DFT results

Within SCAN, hexagonal FeSc6Sb2 (space group P-62m, hexagonal) is found to have a density of states within about 0.4 eV of the Fermi level of 0.892 states/eV per atom.
A neutral In monovacancy (next to 3 As and 1 P) in orthorhombic In3PAs2 (space group Imm2, orthorhombic) (30 atoms per supercell, pure elements as reference) was studied in MACE-MPA-0 (machine-learned potential), where its defect formation energy equals 2.26 eV.
Within rVV10, a P-on-Te substitution (next to 3 Sb) in rhombohedral InSbSTe2 (space group R3m, rhombohedral) (1 out of 14) is found to have a substitution energy of 0.74 eV.
Within PBEsol, a (11-20) slab of WC-type TaC (space group P-6m2, hexagonal) (t_film = 4.5 Å) is found to have a density of states within about 0.2 eV of the Fermi level of 0.549 states/eV per atom.
A Pb-on-Al substitution (6-fold site) in rhombohedral Al2O3 (space group R3m, rhombohedral) (1 out of 14) was studied in r2SCAN, where its substitution energy equals 6.93 eV.
Neutral antisite W on the Mo sublattice in orthorhombic MoWSi4 (space group Cmmm, orthorhombic) (36-atom supercell) was studied in r2SCAN, where its density of states within about 0.4 eV of the Fermi level equals 0.096 states/eV per atom.
A 2D slab of Si4H (F-terminated in place of the outermost H) was studied in optB86b-vdW, where its electron affinity equals 5.93 eV.
cubic YLa3Se4 (space group Pm-3m, cubic) was studied in PET-OMAD-S (machine-learned potential), where its energy of formation equals -1.85 eV/atom.
Within PBE, a Cd-on-Ga substitution in tetragonal AlGaSb2 (space group P-4m2, tetragonal) (Cd doping level: 12.5%) is found to have a lattice constant a of 4.414 Å, a lattice constant c of 6.240 Å, a mean distance from the doped site to its 4 nearest neighbours of 2.799 Å and a change in volume per atom of 0.844 %.
Within PBEsol, a substitutional Pt dopant (site 2 of 2) in dhcp Ag (1 out of 36) is found to have a lattice constant a of 2.871 Å, a lattice constant c of 9.320 Å, a mean distance from the doped site to its 12 nearest neighbours of 2.852 Å and a change in volume per atom of -0.440 %.
Within PBE+D3(BJ), a 2D slab of monoclinic ReMoS3Se (space group Pm, monoclinic) (layer count 1) is found to have a mean distance to the nearest neighbour of 2.410 Å, a height between the outermost atoms of 3.324 Å, a lattice constant a of 3.125 Å and a lattice constant b of 5.564 Å.
triclinic Cd12S10TeSe (space group P1, triclinic) was studied in MS2, where its hole mass (harmonic mean over directions) equals 0.404 m_e.
Within PBE, a (11-20) slab of trigonal Cd2AsCl (space group P3m1, trigonal) (t_film = 4.5 Å) is found to have an ionization energy of 5.50 eV.
Within PBEsol, a (010) slab of orthorhombic NbTiHfN3 (space group Imm2, orthorhombic) (t_film = 4.4 Å) is found to have a mean distance to the nearest neighbour of 2.135 Å, a distance between the film's outermost nuclei of 2.583 Å and a shortest distance between two atoms of 2.102 Å.
Within PBEsol, Sr4Sc2TaNbO12 (space group I4/mmm) is found to have a density of 5.717 g/cm³, a mean distance to the nearest neighbour of 2.126 Å, a lattice constant a of 5.695 Å, a lattice constant c of 16.23 Å, a mean distance from Ta to its 6 nearest neighbours of 1.991 Å and a mean distance from Nb to its 6 nearest neighbours of 1.984 Å.
Within LDA, a (11-20) slab of trigonal AlScYN3 (space group P3m1, trigonal) (t_film = 9.5 Å) is found to have a surface energy of 2.25 J/m2.
Within PBEsol, triclinic LaYSiGeO7 (space group P1, triclinic) is found to have an energy of formation of -2.95 eV/atom.
Within PBE, a Mn-on-Li substitution in α-LiSiNO (1 out of 8) is found to have a net spin moment of the cell of 4 μB and a largest spin moment on one atom of 3.354 μB.
A neutral Si monovacancy in tetragonal NiCoSi4 (space group P4/mmm, tetragonal) (24 atoms per supercell, pure elements as reference) was studied in r2SCAN, where its defect formation energy equals 2.33 eV.
Within PBE, the (110) surface of half-Heusler NiMnSb (space group F-43m) (10.4 Å film) is found to have a surface energy of 1.20 J/m2.
Within PET-OMAD-S (machine-learned potential), a (100) slab of orthorhombic WGeSi (space group Cmmm, orthorhombic) (t_film = 9.3 Å) is found to have a surface energy of 1.90 J/m2.
The (100) surface of NbP (space group I41md) (10.0 Å film) was studied in PET-OMat-S (machine-learned potential), where its surface energy equals 2.56 J/m2.
Within PBE, AuCuSn2 (space group Imm2) is found to have a density of states within about 0.2 eV of the Fermi level of 0.338 states/eV per atom.
Within PBEsol+SOC, a S-on-N substitution in rock salt ThN (1 out of 16) (remark: doubtful: it includes the strain energy of another functional's geometry) is found to have a substitution energy of 0.20 eV.